Calculated properties

Crystal & Symmetry & Case & Method & Result \\
\hline
orthorhombic SnGaFe$_{4}$Os$_{2}$ & Amm2, No. 38 & (010) plane strained biaxially by +2.4%, remaining dimensions unchanged & DFT-PBEsol & density of states within about 0.2 eV of the Fermi level 0.902 states/eV per atom; spin polarisation near the Fermi level -7.85 %; largest spin moment on one atom 2.365 μB; energy relative to the unstrained cell 19.51 meV/atom; mean in-plane stress, positive in tension 9.413 GPa \\
tetragonal gallium bismide & I4/m, No. 87 & with the lattice vectors of InBi & DFT (r2SCAN) & density of states within about 0.2 eV of the Fermi level 0.437 states/eV per atom \\
monoclinic ordered Ag$_{2}$In$_{0.5}$Ga$_{2.5}$ & Cm, No. 8 & with the lattice vectors of Pd$_{4}$InGa$_{5}$ & SOGGA & density of states within about 0.2 eV of the Fermi level 0.308 states/eV per atom \\
ReOsO$_{6}$ & - & two-dimensional crystal, +3.2% in-plane biaxial strain & DFT-PBEsol & density of states within about 0.2 eV of the Fermi level 0.429 states/eV per atom; spin polarisation near the Fermi level 13.41 %; largest spin moment on one atom 0.558 μB; mean in-plane stress, positive in tension 9.661 N/m \\
tetragonal Rh$_{2}$CoFe$_{5}$ & I4/mmm, No. 139 & ε$_{biax}$ = -1.5% in the (001) plane & DFT (r2SCAN) & density of states within about 0.2 eV of the Fermi level 0.285 states/eV per atom; spin polarisation near the Fermi level -9.56 %; largest spin moment on one atom 3.187 μB; energy relative to the unstrained cell 5.321 meV/atom; mean in-plane stress, positive in tension -4.486 GPa \\
trigonal IrTa$_{2}$O$_{6}$ & P-3m1, No. 164 & with the lattice vectors of Ru$_{2}$IrO$_{6}$ & rMS-RPBEl & density of states within about 0.2 eV of the Fermi level 0.571 states/eV per atom \\
hexagonal Bi$_{2}$InAu$_{2}$ & P6$_{3}$/mmc, No. 194 & pressurized to 8 GPa & DFT-PBEsol & density of states within about 0.2 eV of the Fermi level 0.318 states/eV per atom \\
delta-chromium metal & - & - & DFT (LDA) & density of states within about 0.2 eV of the Fermi level 0.646 states/eV per atom \\
tetragonal Hf$_{2}$Ge & I4/mcm, No. 140 & - & WC & density of states within about 0.2 eV of the Fermi level 0.409 states/eV per atom \\
CoFePI & - & two-dimensional crystal, +3% in-plane biaxial strain & DFT-PBEsol & density of states within about 0.2 eV of the Fermi level 0.739 states/eV per atom \\
tetragonal Al$_{5}$Co$_{4}$Mo & P4/mmm, No. 123 & ε$_{biax}$ = -2.4% in the (001) plane & DFT-PBEsol & density of states within about 0.2 eV of the Fermi level 0.509 states/eV per atom; mean in-plane stress, positive in tension -3.472 GPa \\
Sc4RuCo2Zn & R-3m & - & HSEsol & density of states within about 0.2 eV of the Fermi level 0.400 states/eV per atom \\
tetragonal Sn$_{2}$Ru & P4/mmm, No. 123 & - & hybrid DFT (HSE06) & density of states within about 0.2 eV of the Fermi level 0.228 states/eV per atom; mean Fermi velocity 4.451 10⁵ m/s \\
WAs & I41md & - & r2SCAN+SOC & density of states within about 0.2 eV of the Fermi level 0.594 states/eV per atom; mean Fermi velocity 4.142 10⁵ m/s \\
trigonal NiCo$_{2}$Nb$_{3}$Si$_{3}$ & P3m1, No. 156 & uniaxially strained by +2% along [0001] & DFT (LDA) & density of states within about 0.2 eV of the Fermi level 0.410 states/eV per atom \\
cubic W$_{5}$Nb$_{3}$ & Im-3m, No. 229 & - & TM & density of states within about 0.2 eV of the Fermi level 0.479 states/eV per atom \\
B27 titanium monosilicide & - & under +4.5% shear between [010] and [001] & r2SCAN+D3(BJ)-ATM & density of states within about 0.2 eV of the Fermi level 0.279 states/eV per atom; energy relative to the unstrained cell 9.495 meV/atom; shear stress 4.616 GPa \\
hexagonal Co$_{5}$Rh & P-62m, No. 189 & - & DFT-PBEsol & density of states within about 0.2 eV of the Fermi level 1.012 states/eV per atom; spin polarisation near the Fermi level -33.75 %; largest spin moment on one atom 1.698 μB; magnetocrystalline anisotropy (positive for an easy axis) 0.030 meV/atom; magnetocrystalline anisotropy per volume (positive for an easy axis) 0.431 MJ/m³; orbital moment of the most magnetic element 0.077 μB \\
Y6FeBi2 & P-62m & - & DFT (r2SCAN) & density of states within about 0.2 eV of the Fermi level 0.885 states/eV per atom; spin polarisation near the Fermi level -17.00 %; largest spin moment on one atom 2.812 μB; orbital moment of the most magnetic element 0.037 μB \\
W2Co3Ni3 & R32 & +2.25% biaxial strain in the (0001) plane & WC & density of states within about 0.2 eV of the Fermi level 0.831 states/eV per atom \\
Li2LaNi & Cmcm & - & hybrid DFT (HSE06) & density of states within about 0.2 eV of the Fermi level 0.476 states/eV per atom \\
tetragonal V$_{2}$Hf$_{3}$C$_{3}$N$_{2}$ & I4/mmm, No. 139 & - & DFT-PBEsol & density of states within about 0.2 eV of the Fermi level 0.472 states/eV per atom; shear modulus (Hill average) 183.3 GPa; Young's modulus (Hill average) 448.0 GPa; elastic constant C11 536.1 GPa; elastic constant C12 194.6 GPa; elastic constant C13 111.1 GPa \\
orthorhombic MnEr$_{2}$BaO$_{5}$ & Immm, No. 71 & - & DFT (r2SCAN) & density of states within about 0.2 eV of the Fermi level 0.631 states/eV per atom; spin polarisation near the Fermi level -81.08 %; largest spin moment on one atom 3.615 μB \\
YFeO3 & R-3c & - & DFT (LDA) & density of states within about 0.2 eV of the Fermi level 0.735 states/eV per atom; spin polarisation near the Fermi level -58.15 %; largest spin moment on one atom 2.819 μB \\